Computed values

## Ti3Mo3C2N4 in #164
LDA results
theoretical bandgap: 0.00 eV

## ZrSnSe4 in #164, (0001)-plane biaxial strain: +2%, cell clamped out of plane
LAK results
theoretical minimum direct energy gap: 1.508 eV

## TaW2Mo3 in #6
EAM (force field) results
shear modulus (VRH average): 123.2 GPa
isotropic Young's modulus in the Voigt–Reuss–Hill (VRH) scheme: 320.8 GPa

## Li2PbWO6 in #83, constrained to the Li2GeWO6 lattice
revPBE results
remark: doubtful
hole eff. mass (directional harmonic avg.): 1.270 m0

## Ca3PSb in #25, (010) biaxial strain, ε = -1.5%
r²SCAN+D3(BJ) results
average volume per atom: 33.4 Å3/atom

## zinc-blende AlP in #216
PET-OMat-S+D3(BJ) (machine-learned potential) results
average volume per atom: 20.3 Å3/atom

## HfZr2V2N5 in #166
GGA-PBEsol results
average volume per atom: 10.4 Å3/atom

## Ag2S in #63, (001) biaxial strain, ε = -0.5%
HSE results
theoretical minimum direct energy gap: 2.198 eV
experiment: unstrained Ag2S (low-temperature monoclinic, P21/c): band gap = 1.0 eV (298 K)